DFT results

crystal, symmetry, system, method, remark, result, experiment
orthorhombic K2NiAs2(100), #63, 9.6 Å film, DFT (LDA), -, mean nearest-neighbour distance 2.646 Å; geometric slab thickness excluding atomic radii 8.763 Å; closest atom–atom distance 2.304 Å, -
Cd5HgS6, Cm, "(010) surface, 12.6 Å film", DFT-r2SCAN, -, EA 4.47 eV, -
monoclinic chromium thiophosphate (CrPS4), #12, "isolated sheet, 2 layers", rev-vdW-DF2, -, maximum site-projected spin moment 2.777 μ_B, -
tetragonal PtNiSi2(110), #99, 9.2 Å film, WC, -, workfunction 4.81 eV, -
trigonal WMoS2Te2, #156, -, HSE06@PBE, -, calculated widest band gap in the vicinity of the Fermi level 0.831 eV; calculated E_gap (HOMO-LUMO) 0.831 eV, -
orthorhombic ScZnInO4, #74, "neutral Zn antisite on the Sc site, 28-atom cell", DFT-PBE, -, mean outward relaxation of the nearest neighbours around the defect 0.008 Å; greatest distance moved by any host atom 0.037 Å, -
beta-Ge3N4, P63/m, -, PET-OMAD-S (machine-learned potential), -, atomic volume 12.4 A^3/atom, -
monoclinic ordered Ge0.5Si2.5N4, #6, "neutral F in an interstitial position, 28-atom cell, from the pure elements", PBE+D3(BJ), doubtful: it includes the strain energy of another functional's geometry, E_form -0.80 eV, -
orthorhombic Pt3Cu, #47, -, DFT-PBE, -, atomic volume 14.8 A^3/atom, -
stishovite (silica), #136, "(110) slab, 15.0 Å film", PBE+D3, -, EA 4.17 eV, SiO2 (phase not stated): electron affinity = 0.9 eV
Cs2InBiBr6, Fm-3m, -, PET-OMat-S (machine-learned potential), -, atomic volume 43.2 A^3/atom, -
carbon (C), -, isolated sheet, r2SCAN+rVV10, -, workfunction 4.26 eV, -
rhombohedral ordered Sr0.2Ca0.8S(11-20), #166, 4.0 Å film, DFT-r2SCAN, doubtful: it includes the strain energy of another functional's geometry, surface energy σ 0.86 J m-2, -
Ruddlesden–Popper KLaTiO4(100), -, 7.6 Å film, DFT-HSE06, -, EA 1.15 eV, -
WMoS3Se, Cm, "sheet, 2 layers", DFT-r2SCAN, doubtful, VBM depth below vacuum 4.95 eV, -
cubic Ba2GaTaO6, #225, "In-on-Ba substitution, 1 in 8", DFT-r2SCAN, -, net spin magnetization integrated over the cell 0.997 μ_B; maximum site-projected spin moment 0.475 μ_B, -
Hf5CN4, R-3m, "neutral N interstitial, 30-atom cell", DFT-PBE, -, electronic DOS in a window of about ±0.4 eV centered on the Fermi energy 0.249 states/eV per atom, -
rhombohedral InGa2Al2As5, #160, -, DFT-PBEsol, without LO-TO splitting, highest optical phonon frequency at Γ 366 cm^-1, -
pyrite-type silicon diphosphide(001), -, 8.5 Å film, optB88-vdW, -, workfunction 5.13 eV, -
tetragonal silver indium selenide, -, "neutral In antisite on the Ag site, 32-atom cell", DFT-r2SCAN, -, mean outward relaxation of the nearest neighbours around the defect 0.207 Å; greatest distance moved by any host atom 0.217 Å, -
hexagonal Mg2PCl(11-20), #187, 11.2 Å film, HSE06@PBE, -, VBM depth below vacuum 5.43 eV, -
monoclinic BiSb3Te6, #8, "isolated sheet, 1 layer", PBE+D3(BJ), -, mean nearest-neighbour distance 3.020 Å; height difference Δz between the highest and lowest atoms 7.476 Å; unit-cell parameter a 4.263 Å; cell parameter along the b axis 7.396 Å, -
InAl2BSb4, R3m, "(11-20) surface, 6.3 Å film", DFT-PBE, doubtful, electronic DOS in a window of about ±0.2 eV centered on the Fermi energy 0.168 states/eV per atom, -
orthorhombic TaV(100), #65, 9.6 Å film, DFT-PBE, -, surface energy σ 2.37 J m-2, -